r²SCAN with a full core hole predicts that an O atom (neighbours Zn at 2.03 Å (which has 4 O), Ga at 2.13 Å (5 O), In at 2.23 Å (6 O), In at 2.29 Å (6 O)) in InGaZnO4 (amorphous, low density, 5.24 g/cm³) (sample 5, generated by quenching, no defect introduced, smeared by 1 eV, energy axis anchored to the peak position measured for ZnO) (remark: such values missed their lab check; a learned potential made the glass) has an O K-edge absorption threshold (taken at a cross-section of 0.25 Mb) of 531.59 eV, an O K-edge XAS centroid (528–548 eV) of 538.01 eV, a position of the 1st of 2 absorption peaks at the O K edge of 534.0 eV and a hν at the 2nd of 2 O K-edge absorption maxima of 537.6 eV. LAK with a full core hole on r²SCAN geometries gives an O atom (neighbours Ga at 1.85 Å (which has 5 O), Ga at 1.91 Å (6 O), In at 2.07 Å (6 O)) in amorphous ternary oxide containing indium and gallium in a mole ratio of 1 to 2 (sample 1, generated by quenching, no defect introduced, smeared by 1 eV, energy axis anchored to the peak position measured for ZnO) (remark: such values missed their lab check; a learned potential made the glass) an O K-edge absorption threshold (taken at a cross-section of 0.25 Mb) of 532.22 eV, an O K-edge XAS centroid (528–548 eV) of 539.10 eV, a position of the 1st of 5 absorption peaks at the O K edge of 533.7 eV, a hν at the 2nd of 5 O K-edge absorption maxima of 534.9 eV, an E_peak (O K-edge absorption, peak 3 of 5) of 538.8 eV and an O K-edge XAS peak position (4th of 5 peaks) of 540.4 eV. r²SCAN with half a core hole gives an O atom (neighbours Ga at 1.89 Å (which has 4 O), In at 2.11 Å (5 O), Ga at 2.16 Å (5 O), In at 2.21 Å (6 O)) in amorphous In-Ga-Zn oxide (In:Ga:Zn = 1:4:1) (defect-free, quenched sample 2, 1 eV broadening, energy scale calibrated to ZnO's measured peak) (remark: such values missed their lab check; a learned potential made the glass) an O K-edge absorption threshold (taken at a cross-section of 0.25 Mb) of 532.28 eV, an O K-edge XAS centroid (528–548 eV) of 539.12 eV, a position of the 1st of 3 absorption peaks at the O K edge of 534.7 eV, a hν at the 2nd of 3 O K-edge absorption maxima of 537.3 eV and an E_peak (O K-edge absorption, peak 3 of 3) of 546.5 eV. r²SCAN with a full core hole predicts that an O atom (of a hydroxyl; neighbours Ga at 1.89 Å (which has 4 O), Ga at 2.03 Å (6 O); H at 0.974 Å; 0.97 Å from the defect) at interstitial H (charge +1; as a hydroxyl; nearest metals Ga at 2.3 Å, Ga at 2.5 Å, Ga at 2.5 Å, Ga at 2.7 Å and Ga at 3.2 Å) in amorphous ternary oxide containing indium and gallium in a mole ratio of 1 to 5 (1 eV smearing, energy calibration from the experimental ZnO peak position) (remark: such values missed their lab check; a learned potential made the glass) has an O K-edge absorption threshold (taken at a cross-section of 0.25 Mb) of 534.21 eV, an O K-edge XAS centroid (528–548 eV) of 539.56 eV, a position of the 1st of 3 absorption peaks at the O K edge of 536.0 eV, a hν at the 2nd of 3 O K-edge absorption maxima of 540.5 eV and an E_peak (O K-edge absorption, peak 3 of 3) of 543.7 eV.